First-principles data

wurtzite AlN (space group P63mc), Ag on Al's site, charge 0, spin 1, about C1 symmetry, nucleus: Al with 4 N at 1.87 to 1.89 Å, 1.87 Å from the atom with the most spin, the lower in axial coupling's size of 2 such
functional: DD-PBE0 on HSE06 geometries
quadrupole coupling constant C_Q(²⁷Al): -2.72 MHz
N↑ − N↓ in the atom's Voronoi cell: -0.001 electrons

θ-Al2O3 (space group C2/m), Si on Al's site next to Si on Al's site, charge +1, spin 1/2, on the Al site with 4 O at a mean 1.77 Å and the Al site with 4 O at a mean 1.77 Å, about Cs symmetry, nucleus: Al with 6 O at 1.86 to 2.06 Å, 3.43 Å from the atom with the most spin, mean of 2 alike
functional: HSE06
remark: this charge is never the stable one
quadrupole coupling constant C_Q(²⁷Al): 3.73 MHz
η: 0.23
N↑ − N↓ in the atom's Voronoi cell: 0.007 electrons
s-orbital spin population in the atom's PAW sphere: 0.002 electrons
integrated p spin density inside the atomic PAW sphere: 0.002 electrons
d-orbital spin population in the atom's PAW sphere: 0.001 electrons

monoclinic HfO2 (space group P21/c), Al on Hf's site next to interstitial Cu, charge -1, spin 1/2, about C1 symmetry, nucleus: Al with 5 O at 1.84 to 2.00 Å and 1 Cu at 2.53 Å, part of the defect, 2.53 Å from the atom with the most spin
functional: r²SCAN on HSE06 geometries
remark: this charge is never the stable one
quadrupole coupling constant C_Q(²⁷Al): 6.36 MHz
N↑ − N↓ in the atom's Voronoi cell: 0.000 electrons

rutile TiO2 (space group P42/mnm), Al on Ti's site next to interstitial H, charge -1, spin 1/2, about C1 symmetry, nucleus: Al with 6 O at 1.87 to 1.97 Å, part of the defect, 3.49 Å from the atom with the most spin
functional: HSE06
remark: the sign means little, as η is near 1
quadrupole coupling constant C_Q(²⁷Al): 3.40 MHz
η: 0.94

Ge, defect pair of a substitutional Al atom and a substitutional N atom (Al_Ge–N_Ge), at the measured lattice, charge -1, spin 1/2, about Cs symmetry, nucleus: Al with 1 N at 1.90 Å and 3 Ge at 2.49 to 2.54 Å, part of the defect, 3.61 Å from the atom with the most spin
functional: PBEsol on HSE06 geometries
remark: this charge is never the stable one
quadrupole coupling constant C_Q(²⁷Al): -6.43 MHz
N↑ − N↓ in the atom's Voronoi cell: 0.014 electrons

4H-SiC, defect pair of an Al atom occupying a Si lattice site and a Si-on-C antisite (Al_Si–Si_C), 4H polytype, charge 0, spin 1/2, on the quasi-cubic site of C and the quasi-cubic site of Si, about C3v symmetry, nucleus: Al with 3 C at 1.93 Å and 1 Si at 2.36 Å, part of the defect, 2.36 Å from the atom with the most spin
functional: HSE06
quadrupole coupling constant C_Q(²⁷Al): 19.4 MHz
η: 0.00
N↑ − N↓ in the atom's Voronoi cell: 0.123 electrons
s-orbital spin population in the atom's PAW sphere: -0.001 electrons
integrated p spin density inside the atomic PAW sphere: 0.041 electrons
d-orbital spin population in the atom's PAW sphere: 0.022 electrons

argutite (GeO2), defect pair of an Al atom occupying a Ge lattice site and an Al atom occupying a Ge lattice site (Al_Ge–Al_Ge), charge 0, spin 1, about Cs symmetry, nucleus: Al with 6 O at 1.85 to 2.02 Å, part of the defect, 2.02 Å from the atom with the most spin
functional: DD-PBE0 on HSE06 geometries
quadrupole coupling constant C_Q(²⁷Al): -5.06 MHz
N↑ − N↓ in the atom's Voronoi cell: -0.007 electrons